According to r2SCAN meta-GGA, an O atom (bonded to 1 Ga and 2 Zn; 2.66 Å from the defect) at an O vacancy with one H 3.5 Å away (charge -1; as H on metal; the missing O was bonded to 2 Ga and 1 Zn; the metals nearest to the vacant site are Ga at 1.3 Å, Ga at 1.8 Å, Zn at 2.1 Å, Ga at 3.2 Å and Ga at 3.5 Å) in amorphous Ga-Zn-O with Ga:Zn = 2:1 (remark: not checked against measurements; a learned potential made the glass; metals trap two of the electrons; without the cell's charged background, about 0.2 eV higher per unit of positive charge; with the core hole its sign may differ) has an initial-state O 1s binding-energy shift (relative to its element's mean in the defect-free film) of -0.54 eV and an initial-state O 1s binding-energy shift (relative to the same atom without the defect) of -0.15 eV.
At the r2SCAN meta-GGA level, an O atom (bonded to 1 In, 1 Ga and 1 Zn; to 1 In, 1 Ga and 2 Zn without the defect; 3.40 Å from the defect) at interstitial H (charge -1; as a hydroxyl; nearest metals Zn at 2.2 Å, Zn at 2.4 Å, In at 2.5 Å, Zn at 2.7 Å and In at 2.7 Å) in non-crystalline In–Ga–Zn oxide with [In]:[Ga]:[Zn] = 5:1:6 (remark: not checked against measurements; a learned potential made the glass; it may ionize in a larger cell; metals trap two of the electrons, and in HSE06 such forms are almost never as stable as charge +1; without the cell's charged background, about 0.2 eV higher per unit of positive charge; with the core hole its sign may differ) shows an initial-state O 1s binding-energy shift (relative to its element's mean in the defect-free film) of 0.37 eV and an initial-state O 1s binding-energy shift (relative to the same atom without the defect) of -0.52 eV.